Computed values

Within r²SCAN+U, O8W3 in Pbam is found to have an E_f of -2.14 eV per atom. As measured, O8W3 (phase not stated) has a formation enthalpy of -2270 kJ/mol. As4Cd2Sn in Pnma was studied in r²SCAN+rVV10, where its electron effective mass mn* (density of states) equals 0.32 m_0, its Nc at room temperature equals 4.5e+18 cm^-3, its energy separation to the next conduction band equals 0.31 eV, its effective mass of a hole (m*h) equals 0.38 m_0, its hole density-of-states effective mass equals 1.1 m_0 and its Nv at room temperature equals 3.1e+19 cm^-3. CuF8H2Sr in P-1 was studied in DFT-r2SCAN, where its cell volume per atom equals 11.5 Å³ per atom. Within DFT-r2SCAN, BaNi2Ga in P63/mmc is found to have a hyperbolic bandwidth of 0.02 eV and an interband ε2 averaged over 800–2500 nm of 19. DyO6Rb3Tb2 in C2/m was studied in DFT-r2SCAN, where its cell volume per atom equals 17.2 Å³ per atom. Au2La5Pt in Pbam was studied in DFT-r2SCAN, where its plasma energy equals 2.22 eV, its Fermi velocity vF (rms) equals 2.20 ×10⁵ m/s, its λ × ρ0 equals 24.1 ×10⁻¹⁶ Ω m², its minimum unscreened plasma frequency equals 1.83 eV, its largest principal plasma frequency equals 2.58 eV and its ρλ along the most favorable axis equals 18.5 ×10⁻¹⁶ Ω m². Mn2Pd8Te in C2/m was studied in DFT-r2SCAN, where its bulk modulus B equals 149 GPa. CFNa3O3 in R-3c was studied in r²SCAN + SOC, where its VB spin splitting equals 0.00 meV, its k-linear spin-splitting coefficient of the valence band equals 0.00 eV Å, its spin splitting ΔCB equals 0.00 meV and its conduction-band spin-splitting constant α equals 0.00 eV Å. Within r²SCAN+U, Cr2Mg3O12Si3 garnet is found to have a pressure coefficient of the band gap dE_g/dP of 14.2 meV/GPa, a theoretical hydrostatic deformation potential of the gap (dE_g/dlnV) of -2.36 eV, a theoretical V(∂Eg^dir/∂V) of -2.18 eV, a relative change in magnetic moment per unit volumetric strain, (dM/M)/(dV/V) of 0.08 and a bulk modulus B of 166 GPa. Within DFT-r2SCAN, F6LiRb2Ru in Fm-3m is found to have a Rb 4p electron count per atom (filled states) of 6.0, a DOS-weighted average of E − E_VBM over occupied Rb 4p states of -10.02 eV, a Ru 4d electron count per atom (filled states) of 6.1, a DOS-weighted average of E − E_VBM over occupied Ru 4d states of -2.36 eV, a F 2p electron count per atom (filled states) of 5.7 and a DOS-weighted average of E − E_VBM over occupied F 2p states of -5.03 eV. K2NaOCl in Amm2 was studied in r²SCAN+rVV10, where its average net Bader charge per K atom equals 0.80 e, its average net Bader charge per Na atom equals 0.83 e, its average net Bader charge per O atom equals -1.55 e and its average net Bader charge per Cl atom equals -0.89 e. Within r²SCAN+U, CuNi2IrO6 in P1 is found to have a minimum Ir–O interatomic distance of 1.89 Å, a minimum Cu–O interatomic distance of 1.93 Å and a minimum Ni–O interatomic distance of 1.96 Å. Within DFT-r2SCAN, AgPd2Se in Cmcm is found to have an average Bader volume of Pd of 16.7 Å^3, an average Bader volume of Ag of 16.8 Å^3 and an average Bader volume of Se of 18.6 Å^3. Ga3PtSn2Y3 in P-62m was studied in DFT-r2SCAN, where its bulk modulus B equals 74 GPa. GdNiSb2 in P4/nmm was studied in DFT-r2SCAN, where its cell volume per atom equals 22.6 Å³ per atom. F4K2MnO3P in P21/c was studied in r²SCAN+U, where its E_hull equals 0.0 meV atom⁻¹ and its D_calc equals 2.80 g cm⁻³.